First-principles data

MnPS3 [C2/m] / r²SCAN+rVV10 / root-mean-square displacement of Mn along one axis at 0 K: 0.053 Å / root-mean-square displacement of P along one axis at 0 K: 0.046 Å / root-mean-square displacement of S along one axis at 0 K: 0.054 Å